Computed values

Formula  System  Theory  Remark  Net s spin on the atom (in its PAW sphere) [electrons]  Net p spin on the atom (in its PAW sphere) [electrons]
InGaZnO4 in the amorphous phase  O atom (neighbours Ga at 1.88 Å (which has 3 O), Zn at 2.00 Å (4 O), Zn at 2.07 Å (4 O), In at 2.29 Å (6 O); 2.72 Å from the defect) at an O vacancy (charge +1; the missing O was bonded to 1 In, 1 Ga and 2 Zn; nearest metals Ga at 1.9 Å, Zn at 2.3 Å, In at 2.4 Å, Zn at 2.4 Å and In at 3.6 Å)  HSE06 on r2SCAN geometries  a learned potential made the glass; it may ionize in a larger cell; this form is never the stable one in HSE06  0.011  0.057